Computed values

AlN(10$\bar{1}$0), bare before modification, with each of 1.1 N per nm² replaced by 3 Br, 0.93 nm² cell
functional: r2SCAN+rVV10
remark: from a provisional projection
mean Br-Al ICOHP (added Br bonded to 1 Al): -6.60 eV
mean Br-Al bond order ICOBI (added Br bonded to 1 Al): 0.86

Br adsorbed on clean Al(110), coverage 17.8 nm⁻², 0.90 nm² cell
functional: r2SCAN+rVV10
remark: a rebuilt layer, which a real surface needn't reach; from a provisional projection
mean Br-Al ICOHP (added Br bonded to 2 Al, with at least one of those over 0.6 Å above it): -3.88 eV
mean Br-Al bond order ICOBI (added Br bonded to 2 Al, with at least one of those over 0.6 Å above it): 0.52